Computed values

## MgTi₂Cr (No. 123), at the lattice parameters of MgTi₂Mo
HSE06 results
calculated energy gap: 0.00 eV

## BaGaAlSe4 (P4/nbm), +0.75% biaxial strain in the (001) plane
HSE06 results
calculated energy gap: 2.91 eV

## Ba₃CaAu (No. 221)
rSCAN results
calculated energy gap: 0.00 eV

## AlN (F-43m)
PBEsol results
calculated energy gap: 3.18 eV
lab value: band gap 5.34 eV (zinc blende, indirect)